DFT results

vdW-DF-C09 run on HfMoS₄ (space group P6̄m2) (remark: doubtful) finished: N(E) within ~0.2 eV of EF = 0.139 states/eV per atom
WC run on Fe₅Co₂Pt₂Ni (space group P4/mmm), +2% uniaxial strain along [110] finished: N(E) within ~0.2 eV of EF = 0.822 states/eV per atom, spin polarisation in the vicinity of the Fermi level = -52.82 %, largest local magnetic moment (spin contribution) = 2.724 μB